When Li$_2$BaAs [Pmmn, no. 59] is calculated with r²SCAN+rVV10, the mean atomic volume is 24.1 Å3/atom.
When AgCuHgSnTe$_4$ [I$\bar{4}$, no. 82] is calculated with r²SCAN+rVV10, the E$_{form}$ of the lowest-energy stoichiometric antisite pair is 0.10 eV.
We ran r2SCAN on ScNi2 [Fd-3m] and found that its Wulff shape elongation is 1, its Wulff shape flatness is 1, its Wulff-averaged surface energy is 2.077 J/m^2, its formation energy at a particle size of 5 nm is -0.277 eV atom⁻¹ and its Wulff shape sphericity Ψ is 0.99.
We ran r2SCAN on Ca$_3$InP$_3$ [Pnma, no. 62] and found that its mean atomic volume is 24.1 Å3/atom.
When a Br interstitial defect in MgHg$_2$Cd$_2$Te$_5$ [I$\bar{4}$m2, no. 119] is calculated with r²SCAN+rVV10, against HSE06's band edges, the donor ionisation energy (E$_C$ − E$_D$) is 0.41 eV, the acceptor ionisation energy (E$_A$ − E$_V$) is 0.64 eV and the ionisation energy of the defect's deepest level with respect to the closer band edge is 0.41 eV.
We ran r²SCAN+rVV10 on MnGe$_7$As$_8$Te$_{20}$ [P1, no. 1] (remark: the magnetic order is undecided) and found that its total magnetic moment per atom is 0.14 μ_B/atom.
When La$_3$InGe [Fmm2, no. 42] is calculated with r2SCAN, the total magnetic moment per atom is 0.16 μ_B/atom.
When tetragonal calcium tungstate is calculated with r²SCAN+U, scaled to measurement, the E$_{em}$(Mn²⁺) from r²SCAN+U is 2.28 eV.